Q: What does optB88-vdW give for the point defect Ti_V in rutile VO₂ (1 in 8) (remark: doubtful: it includes the strain energy of another functional's geometry)?
A: The substitutional energy is -1.85 eV.

Task: estimate the mBEEF result for the point defect Cd_Nb in anti-NiAs-type NbN (1 in 18) (remark: doubtful: it includes the strain energy of another functional's geometry).
Answer: substitutional energy 4.82 eV

Task: estimate the DFT-r2SCAN result for the point defect Mg_Cd in monoclinic CdHg₂STe₂ in Cm, #8 (1 in 6).
Answer: substitutional energy -1.30 eV

Q: What does DFT (LDA) give for the point defect Re_Cr (12-fold site) in cubic chromium carbide Cr₂₃C₆ in Fm3̄m, #225 (1 in 23)?
A: The substitutional energy is 0.61 eV.

Task: estimate the DFT-r2SCAN result for the point defect La_Ba in orthorhombic barium titanium tin oxide Ba₂TiSnO₆ in Amm2, #38 (1 in 6).
Answer: substitutional energy -0.47 eV

Q: What does DFT-PBEsol give for the point defect La_Sc in tetragonal scandium titanium rhodium boride Sc₂TiRh₅B₂ in P4/mbm, #127 (1 in 8)?
A: The substitutional energy is 1.88 eV.

Task: estimate the DFT-r2SCAN result for the point defect Ga_Al (site 2 of 2) in rhombohedral ordered In₀.₆Al₀.₄Sb in R3m, #160 (1 in 8).
Answer: substitutional energy 0.13 eV

Task: estimate the DFT-PBEsol result for Sr substituting for Ba (site 1 of 2) in Ba3W2O9 in R-3m (1 in 12).
Answer: substitutional energy 0.00 eV

Q: What does PET-OMat-S (machine-learned potential) give for the point defect Te_S (5-fold site) in monoclinic cesium lithium magnesium sulfide CsLiMgS₂ in C2/m, #12 (1 in 12)?
A: The substitutional energy is 1.32 eV.

Q: What does GAM give for Au substituting for Pt in Nb2PtSi2 in C2/m (1 in 6) (remark: doubtful: it includes the strain energy of another functional's geometry)?
A: The substitutional energy is 2.05 eV.

Task: estimate the DFT-HSE06 result for the point defect Ga_Ge (next to 5 Ge, 2 Ta and 3 W) in orthorhombic tantalum tungsten germanide Ta₂WGe₆ in C222, #21 (1 in 24) (remark: doubtful: it includes the strain energy of another functional's geometry).
Answer: substitutional energy -0.45 eV

Task: estimate the r2SCAN+SOC result for the point defect Ge_Bi in tetragonal intermetallic Mg₂Au₃Bi in P4/mmm, #123 (1 in 4) (remark: doubtful: it includes the strain energy of another functional's geometry).
Answer: substitutional energy 0.42 eV

Q: What does MACE-MPA-0 (machine-learned potential) give for Nb substituting for Ni in L12 MnNi3 in Pm-3m (1 in 24)?
A: The substitutional energy is 0.39 eV.

Task: estimate the DFT-PBEsol result for the point defect La_Ti in CsCl-type TiRu (1 in 16).
Answer: substitutional energy 3.54 eV

Q: What does DFT-PBEsol give for Fe substituting for Si in B20 CoSi in P213 (1 in 16)?
A: The substitutional energy is 1.95 eV.

Task: estimate the r2SCAN+D3(BJ) result for the point defect P_Bi in trirutile MgBi₂O₆ (1 in 8).
Answer: substitutional energy -2.37 eV

Task: estimate the DFT-HSE06 result for the point defect Mn_Ru in cubic ruthenium hydride RuH in Fm3̄m, #225 (1 in 16).
Answer: substitutional energy -0.71 eV

Task: estimate the DFT-HSE06 result for the point defect Bi_Te (next to 3 Sc) in trigonal Sc₂GeSb₂Te₇ in P3̄m1, #164 (1 in 21) (remark: doubtful: it includes the strain energy of another functional's geometry).
Answer: substitutional energy 2.40 eV

Task: estimate the DFT-PBEsol result for the point defect N_S in vysotskite (PdS) in P4₂/m, #84 (1 in 16).
Answer: substitutional energy 3.20 eV

Task: estimate the DFT-HSE06 result for the point defect Y_Ca in tetragonal CaB₂C₂ in I4/mcm, #140 (1 in 8) (remark: doubtful: it includes the strain energy of another functional's geometry).
Answer: substitutional energy -0.78 eV

Task: estimate the AM05 result for Hf substituting for Mg in akimotoite (MgSiO3) in R-3 (1 in 14) (remark: doubtful: it includes the strain energy of another functional's geometry).
Answer: substitutional energy 5.04 eV

Q: What does DFT-PBEsol give for the point defect Pd_Cu in L12 Au₃Cu (1 in 8)?
A: The substitutional energy is -0.16 eV.

Q: What does mBEEF give for the point defect Sn_In (10-fold site) in hexagonal intermetallic BaIr₂In₉ in P6/mmm, #191 (1 in 18) (remark: doubtful: it includes the strain energy of another functional's geometry)?
A: The substitutional energy is 0.29 eV.

Q: What does GAM give for Ir substituting for Pt in BaMgPt2Zn in I-4m2 (1 in 10) (remark: doubtful: it includes the strain energy of another functional's geometry)?
A: The substitutional energy is 1.36 eV.